Computed values

Crystal, Symmetry, Functional, Formation energy [eV/atom]
Hf-Pd-Ag compound HfPd2Ag, P4/mmm, HSE06, -0.52